* MoNb$_{3}$Ta (No. 2): HSE density of states N(E) averaged over approximately E$_{F}$ ± 0.2 eV 0.933 states/eV per atom
* ScIBr (No. 11), freestanding sheet, 1 layer: mBEEF (remark: doubtful: the cells may differ in a second way, such as a distortion that only some of them made, so their differences needn't come from the stated change) density of states N(E) averaged over approximately E$_{F}$ ± 0.2 eV 0.785 states/eV per atom
* TiCoAl2 (R3m): r²SCAN density of states N(E) averaged over approximately E$_{F}$ ± 0.2 eV 0.909 states/eV per atom, average v$_{F}$ 2.381 10⁵ m/s
* Ru3Ir (P-6m2): r²SCAN density of states N(E) averaged over approximately E$_{F}$ ± 0.2 eV 0.735 states/eV per atom, average v$_{F}$ 6.308 10⁵ m/s
* GaIrSc (No. 62), (100) surface, 12.6 Å film: HSE density of states N(E) averaged over approximately E$_{F}$ ± 0.2 eV 0.506 states/eV per atom
* Al$_{2}$MoTi (No. 44), (010) surface, 12.6 Å film: DFT-LDA density of states N(E) averaged over approximately E$_{F}$ ± 0.2 eV 0.705 states/eV per atom
* Al$_{3}$Fe$_{2}$Ru (No. 123), (110) surface, 4.1 Å film: HSE density of states N(E) averaged over approximately E$_{F}$ ± 0.2 eV 0.350 states/eV per atom, DOS spin polarization near E$_{F}$ -25.40 %, max. atomic spin moment m$_{s}$ 2.970 Bohr magnetons
* RhLaNP (No. 129), (100) surface, 5.8 Å film: r²SCAN density of states N(E) averaged over approximately E$_{F}$ ± 0.2 eV 0.508 states/eV per atom
* InIr (No. 12), (100) surface, 12.0 Å film: GGA-PBEsol density of states N(E) averaged over approximately E$_{F}$ ± 0.2 eV 0.632 states/eV per atom
* Ti6Ni2N (C2/m), (100) surface, 20.1 Å film: v2-sregTM density of states N(E) averaged over approximately E$_{F}$ ± 0.2 eV 1.038 states/eV per atom
* Au$_{2}$ScMg (No. 225), (110) surface, 11.7 Å film: HSE12s (remark: doubtful) density of states N(E) averaged over approximately E$_{F}$ ± 0.2 eV 0.452 states/eV per atom
* Sn$_{5}$AuSb$_{4}$ (No. 139), (100) surface, 4.2 Å film: r2SCAN+SOC (remark: doubtful) density of states N(E) averaged over approximately E$_{F}$ ± 0.2 eV 0.419 states/eV per atom
* GaPtMg$_{2}$Sr, thin film exposing the (100) face, about 9 Å thick, with Al for the outermost Ga: HISS density of states N(E) averaged over approximately E$_{F}$ ± 0.2 eV 0.432 states/eV per atom
* W$_{3}$V$_{4}$Ti$_{2}$ (No. 164): HSEsol density of states N(E) averaged over approximately E$_{F}$ ± 0.2 eV 1.154 states/eV per atom
* RuTa$_{3}$ (No. 225), (110) surface, 4.5 Å film: HSE (remark: doubtful) density of states N(E) averaged over approximately E$_{F}$ ± 0.2 eV 0.596 states/eV per atom
* Au$_{5}$La$_{4}$Ca, thin film exposing the (110) face, about 10 Å thick ({110} on the underlying cubic axes), with Y for the outermost Ca: vdW-DF3-opt2 density of states N(E) averaged over approximately E$_{F}$ ± 0.2 eV 0.891 states/eV per atom
* anticotunnite magnesium silicide, (001) surface, 16.0 Å film: optB86b-vdW density of states N(E) averaged over approximately E$_{F}$ ± 0.2 eV 0.194 states/eV per atom
* GaCo$_{3}$Ti$_{2}$ (No. 164), (10$\bar{1}$0) surface, 10.6 Å film: WC density of states N(E) averaged over approximately E$_{F}$ ± 0.2 eV 0.834 states/eV per atom, DOS spin polarization near E$_{F}$ 7.86 %, max. atomic spin moment m$_{s}$ 0.769 Bohr magnetons
* SrZn (Pnma), (001) surface, 9.3 Å film: GGA-PBEsol density of states N(E) averaged over approximately E$_{F}$ ± 0.2 eV 0.921 states/eV per atom
* PdPtZrSc (No. 216), (110) surface, 9.3 Å film: HSE density of states N(E) averaged over approximately E$_{F}$ ± 0.2 eV 0.637 states/eV per atom
* MgGa2 (I4/mmm), (110) surface, 10.7 Å film: HSE density of states N(E) averaged over approximately E$_{F}$ ± 0.2 eV 0.363 states/eV per atom
* Cu$_{3}$Pt (No. 139), (100) surface, 5.6 Å film: r²SCAN density of states N(E) averaged over approximately E$_{F}$ ± 0.2 eV 0.343 states/eV per atom
* MgB (No. 166), (11$\bar{2}$0) surface, 4.7 Å film: HSE (remark: doubtful) density of states N(E) averaged over approximately E$_{F}$ ± 0.2 eV 0.361 states/eV per atom
* ScSmGe (No. 139): r²SCAN density of states N(E) averaged over approximately E$_{F}$ ± 0.2 eV 1.600 states/eV per atom, DOS spin polarization near E$_{F}$ 88.63 %, max. atomic spin moment m$_{s}$ 5.693 Bohr magnetons